When Y4AuTe3 (yttrium gold telluride) in R-3m, rhombohedral (temperature: 300, mass of: Au, mass: 127.6) is calculated with Boltzmann equation in r2SCAN+rVV10, with Au's mass set to 127.6 (remark: without scattering by electrons; metallic, and in good metals electrons carry most of the heat; the lattice part leaves out scattering by electrons, so may be too high), the mean lattice thermal conductivity at 300 K by the Boltzmann equation in r2SCAN, with one element's mass changed is 5.76 W/(m K), the lattice thermal conductivity in its best direction at 300 K by the Boltzmann equation in r2SCAN, with one element's mass changed is 6.31 W/(m K), the lattice thermal conductivity in its worst direction at 300 K by the Boltzmann equation in r2SCAN, with one element's mass changed is 5.49 W/(m K), the ratio of the best direction's lattice thermal conductivity to the worst's at 300 K by the Boltzmann equation in r2SCAN, with one element's mass changed is 1.15, the mean lattice thermal conductivity with one isotope of each element at 300 K by the Boltzmann equation in r2SCAN, with one element's mass changed is 5.80 W/(m K) and the lattice thermal conductivity along a at 300 K by the Boltzmann equation in r2SCAN, with one element's mass changed is 5.49 W/(m K).
We ran r2SCAN on CaSc9ZrO15(BO3) in P63/m and found that its density is 3.87 g/cm³, its energy above competing phases is 55 meV/atom and its cohesive energy is 7.05 eV/atom.
We ran r2SCAN+rVV10 on Ba2GeP2 in P21/c, monoclinic and found that its lattice thermal conductivity along a at 300 K by the Boltzmann equation in r2SCAN is 2.15 W/(m K), its lattice thermal conductivity along b at 300 K by the Boltzmann equation in r2SCAN is 2.26 W/(m K), its lattice thermal conductivity along c at 300 K by the Boltzmann equation in r2SCAN is 2.39 W/(m K), its free path beyond which half of the heat is carried at 300 K by the Boltzmann equation in r2SCAN is 41.0 nm, its mean lattice thermal conductivity with one isotope of each element at 300 K by the Boltzmann equation in r2SCAN is 2.28 W/(m K) and its share of the heat-carrying phonons' scattering that is by four-phonon collisions at 300 K by the Boltzmann equation in r2SCAN is 5.3 %.
When ScGaTe3 in Cmc21 is calculated with strained cells' levels (r2SCAN, without spin-orbit coupling), the electrons' deformation potential is 1.4 eV.
When the (20-23) surface of YScB4 (yttrium scandium boride) in P6/mmm, hexagonal is calculated with r2SCAN, the work function is 3.3 eV.
We ran r2SCAN on the Ni-Sn compound Ni5Sn in C2/m, monoclinic and found that its computed band gap is 0.0 eV.
When the Nb-W compound NbW5 in Cmmm, orthorhombic is calculated with r2SCAN, the ratio of the second-greatest to the greatest of the three principal plasma energies is 0.99, the share of sunlight that a flat surface absorbs is 37 %, the transmittance of daylight through a film 10 nm thick is 19 %, the plasmonic quality −ε1/ε2 at 633 nm is 0.04, the reflectance at 633 nm is 58 % and the contrast of the reflectance between polarisations at 633 nm is 1 points.
We ran an optimally tuned hybrid with spin-orbit coupling on scheelite WCaO4 and found that its computed band gap is 6.6 eV.
We ran r2SCAN+rVV10 on Y6Se2S3 in R-3m, rhombohedral and found that its volume is 23 Å³ per atom.
When ordered Mg0.5Zn0.5S in I-42d, tetragonal is calculated with HSE06, the computed least direct gap is 3.98 eV.
When Ag3Ga3SiSe8 in P-4 is calculated with r2SCAN, the lattice thermal conductivity in its best direction at 300 K by the Boltzmann equation in r2SCAN is 0.87 W/(m K).
We ran HSE06 on m-Nb12O29 and found that its density is 4.59 g/cm³ and its energy above competing phases is -4 meV/atom.
When SrBa2TeO6 in R-3, rhombohedral is calculated with r2SCANh, the electronic permittivity is 3.51, the lowest optical vibration at Γ is 39 cm⁻¹ and the highest vibration at Γ, with the longitudinal shift is 745 cm⁻¹.
When NaGd4S5 (sodium gadolinium sulfide) in R-3m, rhombohedral is calculated with r2SCAN, the shear modulus is 41 GPa and the Young's modulus is 102 GPa.
We ran r2SCAN+rVV10 on the (100) surface of Y4C5 (yttrium carbide) in Pbam, orthorhombic and found that its work function is 3.5 eV.
When SiSe in Cmc21, orthorhombic is calculated with r2SCAN, the density is 3.48 g/cm³, the energy above competing phases is 51 meV/atom and the cohesive energy is 3.94 eV/atom.
We ran r2SCAN+rVV10 on La4Nb3VO16 (lanthanum niobium vanadium oxide) in P-4, tetragonal and found that its shear modulus is 27 GPa and its Young's modulus is 77 GPa.
When Hf2ZrSb in Cmcm is calculated with Ziman's formula (on r2SCAN's electron-phonon coupling, with PBEsol's spin-orbit correction), the rise of the phonon-limited resistivity with temperature at 300 K in r2SCAN, with any correction for spin-orbit coupling is 0.348 % per K.
We ran phonons alone in r2SCAN, at 300 K on the Sr-Pd compound SrPd5 in P6/mmm, hexagonal and found that its mean free path of electrons at 300 K in r2SCAN, with any correction for spin-orbit coupling is 6.3 nm and its phonon-limited resistivity at 300 K in r2SCAN, with any correction for spin-orbit coupling is 20.59 μΩ cm.
We ran DD-RSH-CAM with spin-orbit coupling on Y4Hf3O12 (yttrium hafnium oxide) in P-1, triclinic and found that its computed band gap is 7.5 eV.
We ran TASK on Li2BeGeSe4 in I-4 and found that its computed excess of the least direct gap over the band gap in TASK is 0.47 eV.
When the (010) surface of Sc6Zr2N (scandium zirconium nitride) in C2/c, monoclinic is calculated with r2SCAN, the surface energy is 1.2 J/m².
When LaBiSb (lanthanum bismuth antimonide) in P4/nmm, tetragonal is calculated with r2SCAN+rVV10, the redness a* less yellowness b* is -6.1.
We ran Boltzmann equation in r2SCAN, with Ba's mass set to 40.1 on BaSiN2 in Cmce, orthorhombic (temperature: 300, mass of: Ba, mass: 40.1) and found that its share of the lattice thermal conductivity that is tunnelling between modes at 300 K by the Boltzmann equation in r2SCAN, with one element's mass changed is 3.81 %, its share of the heat-carrying phonons' scattering that is by four-phonon collisions at 300 K by the Boltzmann equation in r2SCAN, with one element's mass changed is 5.8 %, its free path beyond which half of the heat is carried at 300 K by the Boltzmann equation in r2SCAN, with one element's mass changed is 27.6 nm, its lattice thermal conductivity along a at 300 K by the Boltzmann equation in r2SCAN, with one element's mass changed is 12.10 W/(m K), its lattice thermal conductivity along b at 300 K by the Boltzmann equation in r2SCAN, with one element's mass changed is 5.59 W/(m K) and its lattice thermal conductivity along c at 300 K by the Boltzmann equation in r2SCAN, with one element's mass changed is 10.94 W/(m K).